First-principles data

We ran r²SCAN with HSE06 band edges on a substitutional Mg impurity at the Al site (Mg(Al)) in Al6 F21 Na1 Rb2 (C2, #5) (site 4c at 0.19 0.72 0.31, in the growth that favours it most) (remark: further charges may be stable; By its imaginary polar vibration the perfect crystal would distort at 0 K, and these numbers are for the undistorted form) and found that its defect formation enthalpy with the Fermi energy at midgap is -0.98 eV.

We ran r²SCAN+rVV10 with HSE06 band edges on Sm on In's site in Li2In2SiSe6 (Cc) (site 4a at 0.34 0.07 0.01, in the growth that favours it most) and found that its defect formation enthalpy with the Fermi energy at midgap is 0.66 eV.

When a (010) slab of Ru1 S1 Sb1 (P21/c, #14) (SbS-terminated, with Ru beneath, from the bulk band edges) is calculated with r2SCAN meta-GGA, the E_vac − E_CBM is 4.18 eV.

When a (001) slab of Cu4 K2 Se9 Y4 (C2/m, #12) (Cu-terminated, with Se beneath, from the bulk band edges) is calculated with HSE06 hybrid DFT, the valence band maximum below the vacuum level is 5.31 eV.